Crystal, Symmetry, Theory, Remark, Result
HfTiSi, #46, HSE06 hybrid DFT, -, average DOS within approximately ±0.2 eV of the Fermi level 0.342 states/eV per atom
MnP-type WP, Pnma, DFT (PBEsol), -, average DOS within approximately ±0.2 eV of the Fermi level 0.402 states/eV per atom
NbNi2Al, #123, DFT-LDA, -, average DOS within approximately ±0.2 eV of the Fermi level 0.658 states/eV per atom; average Fermi velocity 4.401 10⁵ m/s
Ti3W, #63, HSE06 hybrid DFT, doubtful: it relaxed to a cell whose proportions differ from the given one's by over 8%, average DOS within approximately ±0.2 eV of the Fermi level 0.739 states/eV per atom
Heusler ScPd2In, Fm-3m, optB88-vdW, -, average DOS within approximately ±0.2 eV of the Fermi level 0.516 states/eV per atom; average Fermi velocity 6.263 10⁵ m/s
TaIr4Al5, #123, HSEsol, -, average DOS within approximately ±0.2 eV of the Fermi level 0.144 states/eV per atom
VCrW, #107, DFT (PBEsol), -, average DOS within approximately ±0.2 eV of the Fermi level 0.469 states/eV per atom; average Fermi velocity 6.211 10⁵ m/s; arithmetic mean of the Voigt and Reuss shear moduli 112.0 GPa; Hill Young's modulus E_H 294.9 GPa; C11 473.7 GPa; C12 158.4 GPa
MoP2, #36, HSE06 hybrid DFT, -, average DOS within approximately ±0.2 eV of the Fermi level 0.116 states/eV per atom